DFT results

amorphous Ge10As13Te23.9Se53.1 by HSE06 hybrid DFT (remark: a learned potential made the glass) => calculated bandgap energy with band tails omitted 1.918 eV
amorphous Si20Te80 by r2SCAN+D3 (remark: a learned potential made the glass) => calculated bandgap energy with band tails omitted 1.110 eV
amorphous Ge37Si8Se55 by HSE06 hybrid DFT (remark: a learned potential made the glass) => calculated bandgap energy with band tails omitted 2.074 eV
amorphous Si10As6Te62.2Se21.8 by HSE06 hybrid DFT (remark: a learned potential made the glass) => calculated bandgap energy with band tails omitted 1.514 eV
amorphous Ge6As12Te50.8Se31.2 by HSE06 hybrid DFT (remark: a learned potential made the glass) => calculated bandgap energy with band tails omitted 1.496 eV
amorphous As23Sb6Te71 by HSE06 hybrid DFT (remark: a learned potential made the glass) => calculated bandgap energy with band tails omitted 1.228 eV
amorphous Ge20Se26.4S53.6 by HSE06 hybrid DFT (remark: a learned potential made the glass) => calculated bandgap energy with band tails omitted 2.880 eV
amorphous Ge30As10Se60 (at.%) by HSE06 hybrid DFT (remark: a learned potential made the glass) => calculated bandgap energy with band tails omitted 2.255 eV
amorphous Ge29Si16Sb8S28.7Te18.3 by HSE06 hybrid DFT (remark: a learned potential made the glass) => calculated bandgap energy with band tails omitted 1.768 eV
amorphous Ge37As17Se46 by HSE06 hybrid DFT (remark: a learned potential made the glass) => calculated bandgap energy with band tails omitted 1.819 eV
amorphous Ge30S58.8Te11.2 by HSE06 hybrid DFT (remark: a learned potential made the glass) => calculated bandgap energy with band tails omitted 2.542 eV
amorphous Ge36Ga13Te40.8Se10.2 by HSE06 hybrid DFT (remark: a learned potential made the glass) => calculated bandgap energy with band tails omitted 1.526 eV
amorphous Ge39Si8Te31.3Se21.7 by HSE06 hybrid DFT (remark: a learned potential made the glass) => calculated bandgap energy with band tails omitted 1.576 eV
amorphous Ge7As21Se72 by r2SCAN+D3 (remark: a learned potential made the glass) => calculated bandgap energy with band tails omitted 1.703 eV
amorphous Ga9Si6Te57.8Se27.2 by HSE06 hybrid DFT (remark: a learned potential made the glass) => calculated bandgap energy with band tails omitted 1.372 eV
amorphous Ge32Si9Sb9Se32S18 by HSE06 hybrid DFT (remark: a learned potential made the glass) => calculated bandgap energy with band tails omitted 1.884 eV